At the GGA-PBEsol level, AsB$_2$Sb (space group R3m) (at a pressure of 8 GPa) shows a CBM effective mass of 0.30 mₑ.
According to GGA-PBEsol, SrPd5 (space group P6/mmm) has a compression modulus of 130 GPa.
At the PET-OMAD-S (machine-learned potential) level, nickel hydride (space group Fm$\bar{3}$m) shows a cell volume per atom of 6.2 Å³ per atom.
According to GGA-PBEsol, SrZn$_5$ (space group P6/mmm) (using the LaZn$_5$ cell parameters) has a mean nearest-neighbour distance of 2.688 Å and a ⟨d$_{NN}$⟩ (Sr site, 18-fold coordination) of 3.300 Å.